Calculated properties

Q: What does HSE give for the point defect $\mathrm{As_{Ge}}$ in AlFrGe (P4/nmm, No. 129) (1 in 8) (remark: doubtful: it includes the strain energy of another functional's geometry)?
A: The substitutional energy is -1.01 eV.

Q: What does HSE give for Hf substituting for Ta in Ta2Mo9 (P-1) (1 in 6) (remark: doubtful: it includes the strain energy of another functional's geometry)?
A: The substitutional energy is 0.39 eV.

Task: estimate the r²SCAN result for the point defect $\mathrm{Pd_{Ta}}$ in D022 tantalum trialuminide (I4/mmm, No. 139) (1 in 9).
Answer: substitutional energy 0.44 eV

Task: estimate the GGA-PBEsol result for Ge substituting for In (next to 3 As, 2 In and 1 Sb) in In3AsSb2 (P1) (1 in 18).
Answer: substitutional energy 0.40 eV

Q: What does DFT-LDA give for the point defect $\mathrm{Mn_{Cr}}$ in Al$_3$Cr (I4/mmm, No. 139) (1 in 8) (remark: doubtful: it includes the strain energy of another functional's geometry)?
A: The substitutional energy is -0.38 eV.

Task: estimate the MS-PBEl result for the point defect $\mathrm{Zn_{Pt}}$ in A15 PtMo$_3$ (1 in 8) (remark: doubtful: it includes the strain energy of another functional's geometry).
Answer: substitutional energy 0.63 eV

Q: What does HSE give for Fe substituting for In (9-fold site) in La5In3O (Fmmm) (1 in 12)?
A: The substitutional energy is 3.95 eV.

Task: estimate the r²SCAN result for the point defect $\mathrm{Ba_{Cs}}$ (site 1 of 2) in ReCs$_3$O$_4$ (I$\bar{4}$2m, No. 121) (1 in 12) (remark: doubtful: two programs disagree under PBEsol).
Answer: substitutional energy -0.20 eV